Simulation summary

compound & symmetry & system & method & remark & highest zone-center phonon [cm-1] \\
\hline
CdPbF6 & R-3 & on the lattice of CdRhF6 & PBEsol & without LO-TO splitting & 535 \\
hexagonal ZrAuZn & P63/mmc & - & PBEsol & without LO-TO splitting & 244 \\